Simulation summary

1. BCl$_{3}$ on fluorinated α-Al$_{2}$O$_{3}$(0001), bridging F density 15.3 × 10¹⁴ cm⁻², coverage 0.73 per nm², intact: r2SCAN+rVV10 closest-contact distance between adsorbate Cl and surface F atoms not bonded to each other 3.25 Å, largest change in boron-chlorine bond length on adsorption 0.001 Å
2. atomic Cl adsorbed on fluorinated rutile GeO2(110), with 5.6 terminal F and 5.6 bridging F per nm², coverage 0.93 per nm²: r2SCAN+rVV10 closest-contact distance between adsorbate Cl and surface F atoms not bonded to each other 2.79 Å